{"formula": "LaSeO₃F", "sg": "P2₁/m", "case": "(010)-oriented surface, 7.4 Å film", "xc": "GGA-PBEsol", "remark": "doubtful: the cells may differ in a second way, such as a distortion that only some of them made, so their differences needn't come from the stated change", "electron affinity [eV]": 2.36}
{"formula": "Ti₂BiNaO₆", "sg": "P4mm", "xc": "r²SCAN", "lattice constant a [Å]": 5.357}
{"formula": "rock-salt CdS", "sg": "Fm-3m", "case": "Ti substituting for Cd, 1 in 27", "xc": "SevenNet-l3i5 (machine-learned potential)", "substitution energy [eV]": -1.50}
{"formula": "Ga3Al2B3P8", "sg": "P222", "case": "Ge substituting for Ga (site 2 of 2), 1 in 6", "xc": "GGA-PBEsol", "remark": "doubtful", "net spin moment of the cell [μB]": 0.110, "largest spin moment on one atom [μB]": 0.011}
{"formula": "IrBa₂O₄", "sg": "I4/mmm", "case": "(001)-oriented surface, 19.8 Å film", "xc": "TM", "remark": "doubtful: it includes the strain energy of another functional's geometry", "surface energy [J/m2]": 0.54}
{"formula": "Mg₂CdS₂Se", "sg": "Cm", "xc": "WC", "volume [Å³/atom]": 24.8}
{"formula": "Ta₂ZnO₆", "sg": "P4₂/mnm", "case": "Mo_Zn center, 1 in 4", "xc": "PBEsol+DMFT", "largest lasting moment of a d shell in the paramagnet [μB]": 1.888, "largest instantaneous moment of a d shell [μB]": 2.210}
{"formula": "AlPdGd", "case": "film with its surfaces parallel to the (10-10) planes, about 12 Å thick, with Lu for the outermost Gd", "xc": "GGA-PBEsol", "mean distance to the nearest neighbour [Å]": 2.706, "height between the outermost atoms [Å]": 10.68, "distance from a replaced site to the nearest atom of the rest of the film [Å]": 2.713}